crystal	symmetry	theory	result
hexagonal B₂Nb	-	PET-MAD-S 1.6 (machine-learned potential)	volume per atom 9.3 Å³/atom
PtNi3GeSi3	Pm	PBEsol	formation energy -0.57 eV atom⁻¹